Calculated properties

Sb2Th (P4/nmm), (100) facet, 4.4 Å film by rev-vdW-DF2 → work function 5.08 eV
AgF2Li (R-3m), (10-10) facet, 3.4 Å film by revPBE+D3(BJ) → work function 4.69 eV
NbTi (Cmmm), (100) facet, 9.7 Å film by LDA → work function 3.17 eV
Mo2ReS3Se3 (Cm), two-dimensional (2D) nanosheet, 2 layers by rev-vdW-DF2 (remark: doubtful) → work function 4.36 eV
NbP (I41md), (110) facet, 5.9 Å film by rev-vdW-DF2 → work function 4.08 eV
N3Ti2Zr (Immm), (001) facet, 9.2 Å film by r2SCAN → work function 3.23 eV
ordered Zr1.5Ti0.5N (Amm2), (010) facet, 11.5 Å film by r2SCAN → work function 3.34 eV
Ge2PbSi (R3m), (11-20) facet, 8.3 Å film by PBEsol → work function 4.60 eV
ZnSiPAs (R3m), (11-20) surface, 9.7 Å film by PBE+D3 → work function 4.90 eV
Co3Cu (I4/mmm), (100) surface, 5.2 Å film by revPBE → work function 3.78 eV
TiNbCN (P4/mmm), (110) surface, 6.6 Å film by PBEsol → work function 3.45 eV
orthorhombic Ge2Mo, (100) facet, 9.5 Å film by r2SCAN → work function 4.87 eV
NiSi, film, in (100) orientation,, about 8 Å thick, with Al for the outermost Si by PBE → work function 4.16 eV
NaNbO2 (P63/mmc), (11-20) facet, 6.0 Å film by PBE → work function 2.64 eV
SZr (P4/nmm), (001) facet, 10.7 Å film by LDA → work function 3.55 eV
rock-salt NTi (Fm-3m), (001) facet, 4.2 Å film by LDA → work function 2.96 eV [observed: NTi (Fm-3m): work function = 3.75 eV]
ordered WTe0.75S1.25, two-dimensional (2D) nanosheet by RPBE (remark: doubtful) → work function 4.99 eV
Zn, film, in (0001) orientation,, about 7 Å thick, with Ga for the outermost Zn by PBEsol → work function 3.78 eV
Se4SnZr (P2/m), two-dimensional (2D) nanosheet, 1 layer by LDA → work function 6.15 eV
TaNi3 (Pmmn), (100) surface, 4.3 Å film by r2SCAN → work function 4.94 eV
W3Mo2 (C2/m), (100) surface, 6.4 Å film by LDA → work function 4.64 eV
CoRh (P-6m2), (11-20) facet, 4.0 Å film by PBE → work function 4.48 eV
VMoN2 (P-6m2), (11-20) surface, 5.6 Å film by LDA → work function 4.75 eV
Bi2MgSn (R3m), (11-20) facet, 7.3 Å film by PBE → work function 4.47 eV